magnesia (MgO), H-Sc pair (H(i)–Sc(Mg)), charge 0, atom: Mg with 1 H at 1.82 Å and 6 O at 2.08 to 2.28 Å, 1.8 Å from the defect | r2SCAN ΔSCF (remark: such values missed their lab check, which had only other elements; the frozen core may make Mg's shifts 10 to 20% too large) | Mg 2p core-electron binding energy shift (ΔCEBE) relative to the pristine lattice 0.20 eV | initial-state term of ΔE_B(Mg 2p) (defective minus perfect crystal) 0.29 eV | final-state relaxation contribution to the Mg 2p BE shift from the perfect-lattice value -0.09 eV